First-principles data

The (0001) surface of Mo3InTe3 (space group P63/m) (4.6 Å film) was studied in HSEsol (remark: doubtful: the step to a band edge, which was taken from another method's bands, may not hold here), where its E_vac − EF equals 4.79 eV.
The (0001) face of Au2InGa2 (space group P63/mmc) (6.6 Å thick layer) was studied in r2SCAN meta-GGA, where its E_vac − EF equals 4.18 eV.
Sb_Ge in a sheet of GeSc2Te4 (1 out of 4) was studied in DFT (PBEsol), where its E_vac − EF equals 4.56 eV.
The (110) face of alpha′-CoFe (9.9 Å thick layer) was studied in DFT-LDA, where its E_vac − EF equals 5.21 eV.
The (100) face of Hf3Ge2 (space group P4/mbm) (10.6 Å thick layer) was studied in r2SCAN meta-GGA, where its E_vac − EF equals 3.87 eV.
The (100) surface of NbSiAs (space group P4/nmm) (10.4 Å film) was studied in r2SCAN meta-GGA, where its E_vac − EF equals 4.47 eV.
Within DFT (PBEsol), the (10-10) face of ScCuSi (space group P-62m) (11.0 Å thick layer) is found to have an E_vac − EF of 3.22 eV.
The (11-20) face of CoAg (space group R-3m) (4.1 Å thick layer) was studied in WC, where its E_vac − EF equals 4.14 eV.
Within PBE+D3(BJ), a nanosheet of ZrSeTe (space group P3m1) (N = 3 layers) (remark: doubtful) is found to have an E_vac − EF of 4.87 eV.
In the lab, NbN (phase not stated) shows a work function of 3.92 eV. Within rev-vdW-DF2, the (10-10) face of δ′-NbN (10.2 Å thick layer) is found to have an E_vac − EF of 3.98 eV.
P substituting for S (1-fold site) in a sheet of As2SSe2 (16.7% P) was studied in DFT (PBEsol) (remark: doubtful), where its E_vac − EF equals 5.00 eV.
Within DFT (PBE), a (100) film of In6Al (about 12 Å thick, with Cd for the outermost In) is found to have an E_vac − EF of 3.88 eV.